crystal & space group & case & method & remark & result \\
\hline
polar orthorhombic (Pca21) HfO2 with Sc on 6.25% of the cation sites and F on 3.12% of the anion sites & - & stress-free, one quasi-random Hf30Sc2O62F2 cell, single domain, axis 1 the long one and 3 along the polarization as counted from fluorite & DFT (r2SCAN) & not checked against measurements & stiffness coefficient C11 380 GPa; stiffness coefficient C22 406 GPa; stiffness coefficient C33 404 GPa; stiffness coefficient C23 131 GPa; stiffness coefficient C13 107 GPa; stiffness coefficient C12 143 GPa \\
a-InGaZnO4 & - & O atom (bonded to 1 In, 1 Ga and 1 Zn; 2.72 Å from the defect) at an O vacancy (charge +2; the missing O was bonded to 2 In, 1 Ga and 1 Zn; nearest metals Zn at 2.5 Å, In at 2.5 Å, Ga at 2.7 Å, In at 2.8 Å and Zn at 3.1 Å) & DFT (r2SCAN) & not checked against measurements; a learned potential made the glass; without the cell's charged background, about 0.2 eV higher per unit of positive charge; with the core hole its sign may differ & O 1s BE shift (initial state only) vs. mean O BE of the defect-free film 0.12 eV; initial-state contribution to the O 1s binding energy shift, referenced to the same atom with no defect present 0.06 eV \\
(2×2)-O_hcp/Ru(0001) at θ_O = 0.25 & - & C atom (bonded to 3 H and N; one of 2 alike) of intact adsorbed SiMe3(NMe2), coverage 0.99 per nm² & r2SCAN ΔSCF on r2SCAN+rVV10 geometries & not checked against measurements & shift in carbon 1s binding energy, after adding the work function of the surface without adsorbate, from that of C bonded to 3 H and one N in N,N-dimethyltrimethylsilylamine vapour -0.73 eV; initial-state C 1s binding-energy shift vs. C bound to 3 H and N in gas-phase (dimethylamino)trimethylsilane, after adding the adsorbate-free substrate's work function 1.34 eV; C 1s final-state shift relative to C bonded to 3 H and N in gas-phase DMATMS (vacuum-referenced by adding the adsorbate-free surface's work function) -2.07 eV \\
two-atom system of uncharged Ga and Os in free space & - & lowest electronic state found, relative to the separate atoms & scalar-relativistic MP2 & not checked against measurements; lacks spin-orbit coupling, which matters here & potential energy of interaction with the atoms 1 Å apart 174.2 eV; potential energy of interaction with the atoms 1.1 Å apart 108.8 eV; potential energy of interaction with the atoms 1.2 Å apart 68.63 eV; potential energy of interaction with the atoms 1.5 Å apart 16.29 eV; potential energy of interaction with the atoms 1.6 Å apart 9.549 eV; potential energy of interaction with the atoms 1.8 Å apart 1.897 eV \\
OH-terminated amorphous Al2O3 (7.2 OH nm⁻²) & - & reaction O-H* + AlMe2(OiPr) → O-AlMe2* + iPrOH (AlMe2(OiPr) = isopropoxodimethylaluminium) at a full inhibitor layer of acetic acid (bound by AcOH + OH* → C2H3O2* + H2O; 5.4 per nm²), 1.11 nm² cell, gas at 10 Pa & transition-state theory on optB88-vdW//r2SCAN+rVV10 & not checked against measurements; one patch of a glass that a learned potential made; the reference layer relaxed to a lower form; the slab has a lower form; with estimated vibrations & activation energy for reaction out of the adsorbed state from the Arrhenius equation at 250 °C 2.53 eV; lg(k/s⁻¹) for the reaction starting from the adsorbed state, 250 °C -11.3; decadic logarithm of the reverse reaction rate constant, k in s⁻¹, at 250 °C 7.2; log10 of the probability of reaction per gas-surface collision at 250 °C -20.2 \\
H-covered 4H-SiC(0001) & - & band of the bend of SiH bonded to three C (2 modes per cell) at the reacting site before the step SiH3(g) + H* → SiH4(g) (at a surface Si atom), 1.0 nm² cell & rev-vdW-DF2 & less sure, as it couples to atoms that were held & intensity-weighted mean harmonic frequency 760 cm^-1 \\
one H atom captured in an O vacancy in a-InGaZnO_x (In:Ga:Zn = 1:2:1) & - & mean over sites, Fermi level at the conduction band minimum, against ½O2 and ½H2 & hybrid DFT (HSE06) & a learned potential made the glass; not checked against measurements & defect formation energy, q = +1 3.25 eV \\
rutile-type TiO2 with 1 Al and 1 P substituted on the Ti sublattice per 8-formula-unit cell & - & lowest arrangement found, stress-free, space group P1 & DFT (PBEsol) & not checked against measurements & lowest optical phonon frequency ω(Γ) for the 24-atom cell with no LO-TO correction 96 cm^-1; highest optic-mode wavenumber at the Brillouin-zone centre (cell of 24 atoms, LO–TO splitting omitted) 1018 cm^-1 \\
BHCl2 adsorbed on the Rh(111) surface & - & - & detailed balance with unit sticking on rev-vdW-DF2 & this method missed its lab check on binding energies & log10(k_d/s⁻¹) for desorption at 200 °C -1.8; log10(k_d/s⁻¹) for desorption at 300 °C 1.4; log10(k_d/s⁻¹) for desorption at 400 °C 3.6 \\
α-quartz SiO2 & P3_221 & native oxygen interstitial, net spin 1 μB at charge +1 and 0 μB at charge 0, in a metastable form at charge +1 & DFT (r2SCAN) & such values missed their lab check & accepting-mode phonon energy ħΩ for charge state +1, along the +1/0 configuration coordinate 30 meV; Franck–Condon energy E_FC in final charge state 0, from the ground-state geometry of initial charge state +1 1.77 eV; Huang–Rhys factor S for relaxation in charge state 0 from the geometry of charge state +1 40; accepting-mode phonon energy ħΩ for charge state 0, along the +1/0 configuration coordinate 38 meV; 0 K emission peak width (FWHM) for capture of a CBM electron by the +1 charge state 0.75 eV \\
trigonal Te & P3_121 & substitutional bromine & DD-RSH-CAM & a charge may not be stable; this method missed its lab check & lowest stable charge state q -1 e \\
two-atom system of uncharged N and Cr in free space & - & lowest electronic state found, relative to the separate atoms & scalar-relativistic LDA & not checked against measurements & potential energy of interaction with the atoms 0.35 Å apart 994.0 eV; potential energy of interaction with the atoms 0.4 Å apart 715.4 eV; potential energy of interaction with the atoms 0.45 Å apart 522.9 eV; potential energy of interaction with the atoms 0.5 Å apart 380.9 eV; potential energy of interaction with the atoms 0.6 Å apart 201.1 eV; potential energy of interaction with the atoms 0.7 Å apart 105.4 eV \\
cyclo[C(CHCH)CHCHCHCHCH](ads) + O(ads) → cyclo[C(CHCH)CCHCHCHCH](ads) + OH(ads) on Mo(321) & - & - & harmonic transition-state theory on rev-vdW-DF2 & this method missed its lab check on barriers; the barrier may be too low, as DFT didn't follow the whole path; a lower minimum lies just before the saddle & log10 of the forward rate coefficient in s⁻¹ per surface site at 200 °C, for unit coverages of the reactants -0.8; log10 of the forward rate coefficient in s⁻¹ per surface site at 300 °C, for unit coverages of the reactants 1.6; log10 of the forward rate coefficient in s⁻¹ per surface site at 400 °C, for unit coverages of the reactants 3.3 \\
gaseous Mo(acac)2⁻ & - & quartet, rearranged, anion of: bis(acetylacetonato)molybdenum & ωB97X-D3(BJ) & a ground state's spin is unsure & minimum Mo-O distance 2.005 Å \\
pristine cobalt (0001) substrate & - & surface Co atom (bonded to 9 Co, and to 2 C and Ru of the adsorbate; level with the adsorbate-free surface's top heavy atom) beside the adsorbed product of the step Ru(dmbd)(CO)3 → Ru(dmbd)(CO)2* + CO* (dmbd = 2,3-dimethylbutadiene), coverage 1.19 per nm² & RPBE ΔSCF on r2SCAN+rVV10 geometries & its lab check passed, but had no case like this; its calibration, in a metal, may not carry over; the product may have lower forms; about the mean of a spin-split line & Co 2p3/2 core-electron binding energy (CEBE) from E_F on a scale anchored to one measured line 778.23 eV \\
clean (100) surface of TiN & - & aniline adsorbed, 1.16 nm² cell, gas at 10 Pa & transition-state theory on r2SCAN+rVV10 & not checked against measurements & log₁₀ of the equilibrium fractional surface coverage of the undissociated molecule at 250 °C, reactions excluded -1.3 \\
S-covered Cu(110) at a coverage of 1.4 S atoms/nm², starting from the clean surface & - & reaction H2S(g) → S(surface) + H2(g), 0.72 nm² cell & RPBE//r2SCAN+rVV10 & r2SCAN+rVV10 missed its lab check & mean reaction energy between zero coverage and this coverage -1.20 eV \\
amorphous indium gallium zinc oxide with an atomic ratio of In:Ga:Zn = 3:2:1 & - & O atom (bonded to 3 In and 1 Zn; 3.76 Å from the defect) at interstitial H (charge -1; as a hydroxyl; nearest metals Ga at 2.3 Å, Zn at 2.5 Å, Ga at 2.6 Å, In at 2.8 Å and In at 2.8 Å) & LAK on r2SCAN geometries & such values missed their lab check; a learned potential made the glass; metals trap two of the electrons, and in HSE06 such forms are almost never as stable as charge +1; includes a lasting rearrangement of the glass & ¹⁷O quadrupole coupling C_Q (eQV_zz/h) 2.83 MHz \\
amorphous indium gallium zinc oxide with an atomic ratio of In:Ga:Zn = 1:3:6 & - & In atom (bonded to 5 O at 2.05 to 2.31 Å), defect-free, quenched sample 4 & HSE06 on r2SCAN geometries & such values missed their lab check, which had only other elements; a learned potential made the glass & quadrupole coupling constant C_Q of ¹¹⁵In 334 MHz \\
wurtzite ZnO & P6_3mc & zinc-site rhodium, in the growth that favours it most, with chemical potentials relative to the elements of 0 eV for Rh and -1.7 eV for Zn & r2SCAN with HSE06 band edges & not checked against measurements & ΔE_f(q = +2) with the Fermi energy at the VBM -0.31 eV; ΔE_f(q = +1) with the Fermi energy at the VBM 0.81 eV; ΔE_f(q = 0) with the Fermi energy at the VBM 2.22 eV; formation energy with the Fermi level at midgap 2.08 eV \\
gas-phase reaction WF2Cl4 → WF2Cl3 + Cl & - & - & a collision-limit estimate on ωB97M(2)//PBE0-D3(BJ) & not checked against measurements & log10 of the upper limit to the high-pressure-limit rate constant (s⁻¹) at 200 °C -7.9; log10 of the upper limit to the high-pressure-limit rate constant (s⁻¹) at 300 °C -3.4; log10 of the upper limit to the high-pressure-limit rate constant (s⁻¹) at 400 °C -0.3 \\
SF6 adsorbed on β-Si3N4(0001) with 6.0 NH2 and 6.0 NH per nm² & - & coverage 0.67 per nm², intact & r2SCAN+rVV10 & not checked against measurements & E_ads (negative for stable adsorption) -0.26 eV \\
gaseous SiBr(OMe)3⁺ & - & doublet, cation of: bromotrimethoxysilane & ωB97X-D3(BJ) & - & interatomic distance d(Si-Br) 2.260 Å; minimum Si–O distance between central atom and ligand 1.574 Å; longest Si(center)–O(ligand) distance 1.664 Å; smallest Br–Si–O valence angle 80 °; largest bromine–silicon–oxygen bond angle 113 °; O-Si-O bond angle (min.) 112 ° \\
MoN/o-ZrO2/MoN stack in short circuit ((001)-oriented Pca2_1 film, Mo-terminated (0001) electrodes) & - & 8 cation planes thick, NiAs-type MoN strained to fit the film, abrupt single-domain model, polarization counted from cubic fluorite & PBEsol with a finer k-mesh on r2SCAN+rVV10 geometries & the same calculation in HSE06 missed its lab check; the electrode is strained by up to 7.6% & Schottky barrier for electrons Φ_Bn (P away from the contact) 0.98 eV; electron barrier height for polarization directed toward the interface 1.64 eV; p-type SBH (polarization away from the interface) 2.87 eV; hole SBH at the interface on the head side of the polarization vector 2.21 eV \\
gas-phase reaction TaEt4 → TaEt3 + Et & - & - & ωB97M-V//PBE0-D3(BJ) & a ground state's spin is unsure & BDE at 298 K 281.1 kJ/mol; free energy change ΔG for the reaction at 298 K, 1 bar 230 kJ/mol; free energy change ΔG for the reaction at 500 K, 1 bar 192 kJ/mol; free energy change ΔG for the reaction at 700 K, 1 bar 154 kJ/mol \\
Al/Ni-terminated NiAl(110) with one outermost Al atom replaced by Pt & - & - & rev-vdW-DF2 & - & h_Pt above the clean-surface top atomic plane -0.10 Å; deviation of the platinum atom from the regular lattice position 0.10 Å; r(Pt–nearest Ni) 2.59 Å; r(Pt–nearest Al) 2.73 Å; partial charge on Pt from Bader analysis -1.10 e; maximum host-atom displacement 0.15 Å \\
otherwise H-covered Si(001)-2×1, with one Ge atom just under the site & - & reaction SiHCl3(g) → SiHCl2* + Cl* (dissociative adsorption) at the two atoms of one dimer (bare Si and bare Si), 2.36 nm² cell & HSE06-D3(BJ)//r2SCAN+rVV10 & r2SCAN+rVV10 missed its lab check on barriers & surface reaction barrier from the adsorbed reactant, E_act 0.13 eV; E_TS relative to separated reactants -0.36 eV; E_a,rev 2.26 eV; overall energy barrier (largest rise from any state to a later one) 0.13 eV \\
bare Si(100) in the p(2×2) buckled-dimer reconstruction & - & C atom (in C5O5W; bonded to O and W; one of 5 alike) of reacted W(CO)6 (split into C5O5W (on Si) and CO (on Si)), coverage 0.85 per nm² & HSE06 ΔSCF on r2SCAN+rVV10 geometries & its lab check passed, but had no case like this; other products may be lower; less sure, as electrons probably drifted into a level that the hole pulls down & C 1s core-level binding energy (CLBE, from the surface's pre-adsorption vacuum level, aligned to one measured peak) 292.16 eV \\
initially bare Pd(111), after adsorbing 22.9 H per nm² & - & reaction 1/2 H2(g) → H(surface), 0.79 nm² cell & RPBE//r2SCAN+rVV10 & r2SCAN+rVV10 missed its lab check; its electronic state is in doubt; r2SCAN+rVV10's magnetism here may be an artefact & mean reaction energy between zero coverage and this coverage -0.18 eV; mean reaction energy between 15.3 nm⁻² and this coverage 0.06 eV \\
reaction [RuCl2(CO)3]2(g) + 10 SiH3Cl(g) → Ru2Si3(s) + 7 SiCl2(g) + 6 CO(g) + 15 H2(g) & - & - & r2SCAN+rVV10//rev-vdW-DF2 & this method missed its lab check, putting depositions too far uphill & electronic contribution to the reaction energy 11.78 eV; reaction Gibbs energy at 200 °C with all gaseous species at partial pressures of 1 bar 0.02 eV; reaction Gibbs energy at 300 °C with all gaseous species at partial pressures of 1 bar -2.17 eV; reaction Gibbs energy at 400 °C with all gaseous species at partial pressures of 1 bar -4.36 eV \\
free-standing cubic (P-43m) HfO2(111) slab with 5 cation layers & - & in-plane lattice relaxed, with areas as cut, bare, held to its symmetry & r2SCAN+rVV10 & not checked against measurements; keeps its phase only while its symmetry is held & mean bond length of oxygen with 3 cation neighbours on the face of higher vacuum level E_vac 2.17 Å; ⟨q_Bader⟩ of O bound to 3 cations at the higher-E_vac surface -1.34 e; mean bond length of oxygen with 4 cation neighbours on the face of higher vacuum level E_vac 2.17 Å; ⟨q_Bader⟩ of O bound to 4 cations at the higher-E_vac surface -1.34 e \\
amorphous indium gallium zinc oxide with an atomic ratio of In:Ga:Zn = 1:3:2 & - & O atom (neighbours Ga at 1.89 Å (which has 4 O), Zn at 1.97 Å (4 O), Ga at 2.01 Å (5 O), In at 2.23 Å (5 O); 3.13 Å from the defect) at an O vacancy (charge +2; the missing O was bonded to 2 In and 1 Zn; nearest metals In at 2.2 Å, In at 2.5 Å, Zn at 2.7 Å, Ga at 3.4 Å and Ga at 3.5 Å), 1 eV broadening, energy scale calibrated to ZnO's measured peak & r2SCAN with a full core hole & such values missed their lab check; a learned potential made the glass; includes a lasting rearrangement of the glass & X-ray absorption onset E_onset at the O K edge (0.25 Mb criterion) 532.66 eV; centroid energy of the O K-edge absorption spectrum between 528 and 548 eV 538.64 eV; E_peak (O K-edge XAS, peak 1 of 2) 535.5 eV; O K-edge photoabsorption peak location (no. 2 of 2) 540.5 eV \\